Computed values

## (10-1)-oriented Li3AgZn surface (P21/m)
RPBE results
RPBE adsorption energy of H: -0.40 eV

## (11-21)-oriented LaPdCu surface (P-62m)
RPBE results
RPBE adsorption energy of H: -0.354 eV

## (110)-oriented Ta4Mo3Ir surface (Im-3m), slab: large
RPBE results
RPBE adsorption energy of H: -0.818 eV

## (0001)-oriented Nb2Fe3Ir surface (P63/mmc)
RPBE results
RPBE adsorption energy of H: -0.729 eV

## (0001)-oriented Ce2Mg2Zn15 surface (R-3m)
RPBE results
RPBE adsorption energy of H: -0.18 eV
E_ads of NH (RPBE): -0.27 eV
ΔE_H* − ΔE_NH* from RPBE: 0.09 eV

## (061)-oriented Mn3Al2B2 surface (Cmmm)
RPBE results
RPBE adsorption energy of H: -0.42 eV
RPBE adsorption energy of S: -1.85 eV
hydrogen adsorption energy minus sulfur adsorption energy calculated with the RPBE functional: 1.43 eV

## (301)-oriented Fe5Ni4 surface (I4/mmm)
RPBE results
RPBE adsorption energy of H: -0.49 eV
RPBE adsorption energy of S: -1.80 eV
hydrogen adsorption energy minus sulfur adsorption energy calculated with the RPBE functional: 1.31 eV

## Tb4Bi3Te (I4/mmm)
RPBE results
remark: +0.48 eV on another face
RPBE adsorption energy of H: 0.17 eV

## ZrMoSb4 (Cm), (20-1) surface
RPBE results
RPBE adsorption energy of H: -0.06 eV
RPBE adsorption energy of S: -0.98 eV
hydrogen adsorption energy minus sulfur adsorption energy calculated with the RPBE functional: 0.91 eV

## Y4InTe3 (Cmmm)
RPBE results
RPBE adsorption energy of H: -0.19 eV

## (100)-oriented Nd6DySe8 surface (Fm-3m)
RPBE results
RPBE adsorption energy of H: 0.22 eV

## (001)-oriented ZrPd5Si surface (P4/mmm), slab: large
RPBE results
RPBE adsorption energy of H: -0.29 eV
E_ads of CO (RPBE): -0.62 eV
ΔE_H* − ΔE_CO* from RPBE: 0.33 eV

## Pt3CuZn4 (I4/mmm), (114) surface
RPBE results
RPBE adsorption energy of H: -0.29 eV
RPBE adsorption energy of S: -0.92 eV
hydrogen adsorption energy minus sulfur adsorption energy calculated with the RPBE functional: 0.64 eV

## W4Ni2C (Fd-3m), (111) surface
RPBE results
RPBE adsorption energy of H: -0.75 eV

## BeGeSb2 (I-42d)
RPBE results
RPBE adsorption energy of H: -0.14 eV
RPBE adsorption energy of S: -0.55 eV
hydrogen adsorption energy minus sulfur adsorption energy calculated with the RPBE functional: 0.42 eV

## (0001)-oriented MoP surface (P-6m2)
RPBE results
RPBE adsorption energy of H: -0.49 eV

## ZrRhGe (Pnma)
RPBE results
RPBE adsorption energy of H: -0.66 eV

## (010)-oriented Y2NiIn2Sn4 surface (Cmmm)
RPBE results
RPBE adsorption energy of H: 0.03 eV
E_ads of OH (RPBE): -1.41 eV
ΔE_H* − ΔE_OH* from RPBE: 1.43 eV

## (11-21)-oriented YMgAl surface (P-62m)
RPBE results
RPBE adsorption energy of H: -0.76 eV

## (121)-oriented Pr3Pd4Ge4 surface (Immm)
RPBE results
RPBE adsorption energy of H: -0.14 eV
E_ads of OH (RPBE): -0.82 eV
ΔE_H* − ΔE_OH* from RPBE: 0.68 eV

## (0001)-oriented Zr6N surface (P-31m), slab: large
RPBE results
RPBE adsorption energy of H: -1.036 eV

## (01-11)-oriented Pd2In2Ga surface (P-3m1)
RPBE results
RPBE adsorption energy of H: 0.19 eV

## (0001)-oriented Fe5Ge surface (P-3m1)
RPBE results
RPBE adsorption energy of H: -0.35 eV
RPBE adsorption energy of N: -0.59 eV
hydrogen adsorption energy minus nitrogen adsorption energy calculated with the RPBE functional: 0.235 eV

## Tm5IrSb2 (Pbam), (100) surface
RPBE results
RPBE adsorption energy of H: -0.78 eV
E_ads of OH (RPBE): -2.20 eV
ΔE_H* − ΔE_OH* from RPBE: 1.42 eV

## Zr3GaO (Cmcm), (010) surface, slab: large
RPBE results
RPBE adsorption energy of H: -0.95 eV

## (110)-oriented sphalerite ZnTe surface
RPBE results
RPBE adsorption energy of H: 1.57 eV

## (111)-oriented Sc3ZrO surface (P4/mmm), slab: large
RPBE results
remark: relaxed again into space group Pm-3m
RPBE adsorption energy of H: -1.00 eV

## (001)-oriented Ti2WIn surface (P4/mmm)
RPBE results
RPBE adsorption energy of H: -0.71 eV
RPBE adsorption energy of Cl: -2.07 eV
hydrogen adsorption energy minus chlorine adsorption energy calculated with the RPBE functional: 1.35 eV

## (110)-oriented Heusler Co2FeSi surface
RPBE results
RPBE adsorption energy of H: -0.57 eV
RPBE adsorption energy of N: -0.23 eV
hydrogen adsorption energy minus nitrogen adsorption energy calculated with the RPBE functional: -0.345 eV

## (041)-oriented Mg2Au5Ga surface (Pbam)
RPBE results
RPBE adsorption energy of H: 0.219 eV

## (110)-oriented Fe2Co3 surface (I4/mmm)
RPBE results
RPBE adsorption energy of H: -0.45 eV
E_ads of CH3 (RPBE): 0.70 eV
ΔE_H* − ΔE_CH3* from RPBE: -1.15 eV

## Zr2GeTe (P63/mmc), slab: large
RPBE results
RPBE adsorption energy of H: -0.67 eV
RPBE adsorption energy of S: -2.72 eV
hydrogen adsorption energy minus sulfur adsorption energy calculated with the RPBE functional: 2.05 eV